Computed values

compound & symmetry & theory & result \\
\hline
BiCdISe$_{2}$ & C2/m & HSE06 & electronic permittivity 9.09; refractive index 3.01; birefringence 0.478; reflectance below the gap 0.252; electronic polarisability 25.4 Å³ per formula unit \\
lithium cyanamide & I4/mmm & r2SCAN & electronic permittivity 2.62; ionic permittivity 2.39; refractive index 1.62; birefringence 0.413; reflectance below the gap 0.056; electronic polarisability 4.88 Å³ per formula unit \\
GaN$_{4}$PZn$_{2}$ & I$\bar{4}$ & r2SCAN & electronic permittivity 5.13; ionic permittivity 4.83; refractive index 2.26; birefringence 0.013; reflectance below the gap 0.150; electronic polarisability 11.7 Å³ per formula unit \\
AsF$_{3}$GaH$_{2}$O$_{4}$Rb & C2/c & r2SCAN & electronic permittivity 2.31; ionic permittivity 4.02; refractive index 1.52; birefringence 0.055; reflectance below the gap 0.043; electronic polarisability 11.6 Å³ per formula unit \\
AsO$_{5}$Sb & C2/c & r2SCAN & electronic permittivity 3.34; ionic permittivity 4.63; refractive index 1.83; birefringence 0.098; reflectance below the gap 0.086; electronic polarisability 9.83 Å³ per formula unit \\
YVO3 & Imma & HSE06 & electronic permittivity 4.77; refractive index 2.18; birefringence 0.143; reflectance below the gap 0.138; electronic polarisability 7.55 Å³ per formula unit \\
Fe$_{3}$MnO$_{5}$ & Cmcm & r2SCAN+U and HSE06 & electronic permittivity 6.08; ionic permittivity 18.0; refractive index 2.47; birefringence 0.186; reflectance below the gap 0.179; electronic polarisability 13.8 Å³ per formula unit \\
AlSbTeZn & R3m & r2SCAN and r2SCAN+rVV10 & electronic permittivity 9.02; ionic permittivity 2.03; refractive index 3.00; birefringence 0.033; reflectance below the gap 0.250; electronic polarisability 19.9 Å³ per formula unit \\
CrF$_{6}$Ti & P$\bar{1}$ & HSE06 & electronic permittivity 2.53; refractive index 1.59; birefringence 0.059; reflectance below the gap 0.052; electronic polarisability 8.07 Å³ per formula unit \\
Rb3CoO2 & Pnma & r2SCAN and HSE06 & electronic permittivity 3.31; ionic permittivity 5.25; refractive index 1.82; birefringence 0.077; reflectance below the gap 0.085; electronic polarisability 15.2 Å³ per formula unit \\
CoCu$_{2}$S$_{4}$Si & I$\bar{4}$2m & r2SCAN and PBEsol+U & electronic permittivity 10.2; ionic permittivity 1.87; refractive index 3.19; birefringence 0.044; reflectance below the gap 0.274; electronic polarisability 25.3 Å³ per formula unit \\
Co5GaS8 & F-43m & r2SCAN+U and HSE06 & electronic permittivity 12.7; ionic permittivity 1.29; refractive index 3.57; birefringence 0.000; reflectance below the gap 0.316; electronic polarisability 41.8 Å³ per formula unit \\
gallium tantalate & C2/m & r2SCAN & electronic permittivity 3.93; ionic permittivity 8.38; refractive index 1.98; birefringence 0.061; reflectance below the gap 0.109; electronic polarisability 8.84 Å³ per formula unit \\
BaCa$_{5}$Te$_{6}$ & C2/m & r2SCAN and r2SCAN+rVV10 & electronic permittivity 5.87; ionic permittivity 5.89; refractive index 2.42; birefringence 0.002; reflectance below the gap 0.173; electronic polarisability 60.0 Å³ per formula unit \\
Ca$_{4}$MgNi$_{3}$O$_{24}$Si$_{8}$ & C2 & HSE06 & electronic permittivity 2.98; refractive index 1.73; birefringence 0.037; reflectance below the gap 0.071; electronic polarisability 41.5 Å³ per formula unit \\
Ba$_{2}$Bi$_{2}$Sr & Cmc2$_{1}$ & r2SCAN and r2SCAN+rVV10 & electronic permittivity 8.63; ionic permittivity 8.21; refractive index 2.94; birefringence 0.030; reflectance below the gap 0.242; electronic polarisability 38.7 Å³ per formula unit \\